Computed values

At the harmonic transition-state theory on rev-vdW-DF2 level, the elementary step CH₃CH₂OH* + Cl* ⟶ CH₃CH₂O* + HCl* on Cl-precovered Rh(111) at 6.0 Cl per nm² (1.01 nm² cell) (remark: this method missed its lab check on clean surfaces' barriers) shows a lg(kf/s⁻¹) at 200 °C, site-normalised, unit coverages of -4.1, a lg(kf/s⁻¹) at 300 °C, site-normalised, unit coverages of -1.3, a lg(kf/s⁻¹) at 400 °C, site-normalised, unit coverages of 0.6 and a log10(k_rev/s⁻¹) at 300 °C, per site at unit coverages of 6.8. At the HSE06 ΔSCF on r²SCAN+rVV10 geometries level, a surface Mg atom (bonded to 5 O; level with the surface's top heavy atom; one of 16 alike) of clean (100)-oriented MgO surface (remark: its calibration, in a metal, may not carry over) shows a Mg 2p3/2 CEBE (vs. vacuum, calibrated to one measured line) of 53.91 eV. According to r²SCAN+rVV10, GaN (wurtzite) ((0001) film at +2% biaxial strain, uniform polarization reversal through the layered hexagonal structure) has a V‡ per cation site of 22.08 Å3, a (c/a)_TS of 1.499 and a calculated band-gap energy (at the transition state) of 2.11 eV. At the PBE0-D3(BJ) level, the gas-phase reaction Co(EtCp)2 → Co + [CH3][CH2][C]1[CH][CH][CH][CH]1[CH]1[CH][CH][CH][C]1[CH2][CH3] (remark: the same calculation in ωB97M-V missed its lab check on main-group barriers; the saddle lies below the separated products; a ground state's spin is unsure; a bond opens before this saddle, over an unknown barrier; the products need a change of spin) shows an enthalpy barrier at 298 K for one step of 270.1 kJ mol⁻¹ and an entropy of activation at 298 K and 1 bar for a single step of -1 J/(mol K). According to ωB97M-V/SMD//B3LYP-D4, the second intermediate in the aqueous cleavage of the Si-O bond of SiF3-OSiH3 (a cluster model of SiO2) by water (helped by HF) (3 further explicit waters, etchant at 1 mol/L, associative path; at this point: adduct) has a Si-O WBO (bond to leaving group) of 0.65, an IAO charge on the central Si atom of 2.01 e and an intrinsic atomic orbital (IAO) charge of the departing oxygen of -1.00 e. According to rev-vdW-DF2, Sb on Sn's site in free-standing monolayer SnO (remark: not checked against measurements) has a ΔHf for q = 0 with solid Sb and α-Sn as reservoirs of 1.80 eV. According to r²SCAN+rVV10, Si₀.₅Ge₀.₅(100)-(2×1) with H-capped dimers (one H per dimer atom) and adsorbed H₂O₂ (coverage 0.82 per nm², intact) (remark: one random arrangement of the alloy; at best metastable, as a reacted form is lower in r2SCAN+rVV10) has a slab deformation energy of 0.01 eV, an adsorbate deformation energy of 0.00 eV, an interaction energy (E_int) of the distorted fragments, adsorbate and surface of -0.32 eV, an Ec^nl contribution to E_ads of -0.14 eV, a change in zero-point energy upon adsorption of 0.03 eV and a highest harmonic vibrational frequency of the adsorbate of 3660 1/cm. At the harmonic transition-state theory on RPBE//rev-vdW-DF2 level, the reaction Ti(CH2)* → Ti* + CH2* on Si-terminated TiSi(210) (axes b < c < a) shows a base-10 logarithm of the forward reaction rate constant in s⁻¹ at 200 °C of 7.9, a base-10 logarithm of the forward reaction rate constant in s⁻¹ at 300 °C of 8.9, a base-10 logarithm of the forward reaction rate constant in s⁻¹ at 400 °C of 9.6 and a log10(k_rev/s⁻¹) at 300 °C, per site at unit coverages of 11.5. According to r²SCAN + Boltzmann transport with a constant mean free path, Ti₂Rh₆B (Fm3̄m) (r2SCAN structure) (remark: not checked against measurements) has a relative resistivity change in a transverse magnetic field (orbital effect, averaged over three axes, B times mean free path of 100 T nm) of 0.82 %, a relative resistivity change in a transverse magnetic field (orbital effect, averaged over three axes, B times mean free path of 1000 T nm) of 34 %, an orbital Δρ∥/ρ0 averaged over three axes at Bℓ = 100 T·nm of 0.23 % and an orbital Δρ∥/ρ0 averaged over three axes at Bℓ = 1000 T·nm of 5.3 %. According to DFT (r2SCAN), N occupying the oxygen site in a-InGaZnO₄ cooled from the melt at 270 K/ps (at an O site originally bonded to Ga at 1.87 Å, Ga at 1.92 Å, In at 2.18 Å, Zn at 2.22 Å) (remark: a learned potential made the glass; not checked against measurements, and a related check on crystals missed; the RPA puts such levels lower in energy; one site in one model; may include the glass's own relaxation) has a (+/−) CTL below the CBM of 0.73 eV. According to r²SCAN on r²SCAN+rVV10 geometries, a C atom (in C4H10Ga; bonded to 3 H and C; one of 2 alike) of reacted GaEt3 (split into C4H10Ga (on Co) and C2H5 (on Co)) on pristine Co(0001) (coverage 1.19 per nm²) (remark: other products may be lower) has a Q_Bader of C (ground state) of 0.06 e, an atoms-in-molecules (AIM) charge on C with the core vacancy present and its charge counted of -1.09 e and a Bader electrons gained by the adsorbate upon core-hole creation (overestimates the charge transfer) of 0.59. According to HSE06-D3(BJ)//r²SCAN+rVV10, the reaction O-H* + HfCp(NMe2)3 → O-Hf(C5H5)(NMe2)2* + HNMe2 (HfCp(NMe2)3 = (cyclopentadienyl)tris(dimethylamido)hafnium) at a full inhibitor layer of HCOOH (bound by HCOOH + OH* → CHO2* + H2O; 4.1 per nm²), less one molecule per cell, on OH-terminated amorphous SiO₂ (4.1 OH nm⁻²) (1.45 nm² cell) (remark: not checked against measurements; from a constrained structure, not a true saddle; one patch of a glass that a learned potential made; other bonds change too; the slab has a lower form) has an ETS relative to the separated reactants of -1.51 eV and an inhibitor-induced shift in transition-state energy (inhibited minus uninhibited surface, each at its best site) of 0.15 eV.